Computed values

## W (110), bare, AlCl3 adsorbed on a full inhibitor layer of butanethiol (bound by BuSH → C4H9S* + ½ H2; 6.1 per nm²), 1.48 nm² cell
r2SCAN+rVV10 results
shortest distance from the molecule's Al to an inhibitor's H: 2.06 Å
z-position of the precursor Al relative to the top heavy atom of the undisturbed layer: 2.6 Å
q_Bader of the adsorbed molecule: 0.00 e

## pristine TiN(100), MoCl5 adsorbed on a full inhibitor layer of 2,2,6,6-tetramethyl-3,5-heptanedione (enol) (bound by Hthd → C11H19O2* + ½ H2; 1.7 per nm²), 1.78 nm² cell
transition-state theory on optB88-vdW//r2SCAN+rVV10 results
remark: not checked against measurements; with estimated vibrations
Arrhenius parameter Ea of molecular desorption at 400 °C: 4.87 eV
decadic logarithm of the molecular desorption rate constant in s⁻¹ at 250 °C: -27.7
decadic logarithm of the molecular desorption rate constant in s⁻¹ at 400 °C: -17.2
decadic logarithm of the molecular desorption rate constant in s⁻¹ at 550 °C: -10.6

## Ru (0001), bare, inhibitor layer of octylphosphonic acid (bound by OctPO3H2 → PC8H18O3* + ½ H2), 1.57 nm² cell
r2SCAN+rVV10 results
remark: this method missed its lab check on layers' densities and losses
saturation density of molecules, until sites are exhausted or further molecules bind over 2.0 eV more weakly than the first: 5.7 molecules per nm²

## disordered RuO2 layer on Ru(0001), with 3.8 OH per nm² (a model of ruthenium's native oxide), reaction O-H* + Ta(NMe2)5 → O-Ta(NMe2)4* + HNMe2 (Ta(NMe2)5 = pentakis(dimethylamido)tantalum), 1.57 nm² cell
rev-vdW-DF2//r2SCAN+rVV10 results
remark: r2SCAN+rVV10 missed its lab check on barriers; a structure isn't fully relaxed; its electronic state is in doubt; one patch of a glass that a learned potential made
energy barrier with respect to the adsorbed state: 0.04 eV
transition-state energy relative to the separated reactants: -1.98 eV

## amorphous HfO₂ film surface with an areal OH density of 6.7/nm², reaction O-H* + Hf(NO3)4 → O-Hf(NO3)3* + HNO3 at a full inhibitor layer of (dimethylamino)trimethylsilane (bound by SiMe3(NMe2) + H* → SiC3H9* + C2H7N; 2.5 per nm²), 1.19 nm² cell
HSE06-D3(BJ)//r2SCAN+rVV10 results
remark: not checked against measurements; one patch of a glass that a learned potential made
ΔE, separated reactants → separated products: -0.73 eV

## amorphous Al₂O₃ film surface with an areal OH density of 7.2/nm², reaction O-H* + MoO2Cl2 → O-MoO2Cl* + HCl at a full inhibitor layer of (dimethylamino)dimethyl(octyl)silane (bound by SiMe2(nOct)(NMe2) + H* → SiC10H23* + C2H7N; 2.7 per nm²), less one molecule per cell,, 1.11 nm² cell
r2SCAN+rVV10 results
remark: not checked against measurements; one patch of a glass that a learned potential made; the slab has a lower form; the top may be a constrained point on the way into the layer
transition-state energy relative to the separated reactants: -0.39 eV

## amorphous SiO2 with 4.1 OH per nm², carrying the product of O-H* + CoCp(CO)2 → O-Co(CO)2* + CpH, H2 adsorbed, 1.45 nm² cell
r2SCAN+rVV10 results
remark: one patch of a glass that a learned potential made; the precursor's own reaction is doubtful; the slab has a lower form
dipole moment change per cell upon adsorption (positive end outward = positive): -0.12 e Å
ΔE_ZPE of adsorption: 0.04 eV
molar entropy of adsorption (harmonic) at 250 °C and 1 bar: -54 J/(mol K)

## Cu (111), bare, reaction [C2H3O2]* + HfCpCl3 → Cl* + [C2H3O2]Hf(C5H5)Cl2* (HfCpCl3 = trichloro(cyclopentadienyl)hafnium) at a full inhibitor layer of acetic acid (bound by AcOH → C2H3O2* + ½ H2; 6.7 per nm²), 1.48 nm² cell, gas at 10 Pa
transition-state theory on r2SCAN+rVV10 results
remark: not checked against measurements; with estimated vibrations
Ea(from adsorbed state, 250 °C) in the Arrhenius rate law: 0.64 eV
log10 of the frequency factor for reaction of the adsorbed molecule in s⁻¹ at 250 °C: 12.7
log10 of the rate constant from the adsorbed state in s⁻¹ at 250 °C: 6.5
log10 of the rate constant of the reverse reaction in s⁻¹ at 250 °C: 0.2
log10(r_fwd / s⁻¹) per site at 250 °C, reverse reaction neglected: -4.0

## amorphous Si3N4 with 4.3 NH2 and 4.3 NH per nm², carrying the product of N-H* + MoCp2H2 → N-MoH2(C5H5)* + CpH, reaction MoH2(C5H5)* + H2 → MoH3(C5H5)* + H* (with that H on an atom that held the fragment), 1.16 nm² cell, gas at 10 Pa
transition-state theory on HSE06-D3(BJ)//r2SCAN+rVV10 results
remark: not checked against measurements; includes a rearrangement of the surface; its edge-sharing tetrahedra may be unusually reactive; one patch of a glass that a learned potential made; the product can fall back, so it assumes a further step that takes 1 s; the slab has a lower form
log10(r_net / s⁻¹) per site at 150 °C, competing reactions neglected: -10.7
log10(r_net / s⁻¹) per site at 250 °C, competing reactions neglected: -10.7
log10(r_net / s⁻¹) per site at 350 °C, competing reactions neglected: -10.7
log10(r_net / s⁻¹) per site at 450 °C, competing reactions neglected: -10.7